r2SCAN meta-GGA predicts that interfacial N in the Ir(111)/Ta-TaN(0001) coincidence interface (Ta-terminated TaN, WC structure type) (one solute atom per 1.02 nm², matched at 16:13 surface cells, rotated by 13.9°, TaN strained by 2.7% and 2.7%) (remark: not checked against measurements; an idealized interface, with no sites tried inside the TaN) has a segregation energy at the most stable site, relative to an interstitial site in bulk Ir (negative = favorable segregation) of -3.09 eV. r2SCAN meta-GGA gives the 12 O atoms (those within 4 Å of the defect) at an O vacancy holding one H (charge +1; as H on metal; the missing O was bonded to 2 In, 1 Ga and 1 Zn; nearest metals Zn at 1.8 Å, In at 2.0 Å, In at 2.1 Å, Ga at 2.8 Å and Ga at 3.5 Å) in non-crystalline In–Ga–Zn oxide with [In]:[Ga]:[Zn] = 3:1:2 (remark: not checked against measurements; a learned potential made the glass; without the cell's charged background, about 0.2 eV higher per unit of positive charge) an average defect-induced change in the initial-state O 1s binding energy of the same atoms of -0.04 eV.